First-principles data

formula; case; functional; remark; segregation energy from a substitutional site in bulk W (negative if bound) (most stable site) [eV]
P in bcc W at the Σ = 3 symmetric tilt boundary, GB plane (112), rotation axis [1-10]; one solute per 0.74 nm² of boundary area; DFT-PBEsol; the same calculation in r2SCAN missed its lab check; -0.58